Formula & System & Theory & Transverse strain in the plane [%] \\
\hline
VSnSe4 & sheet, +2% uniaxial strain along a shortest lattice vector & PBEsol & -0.293 \\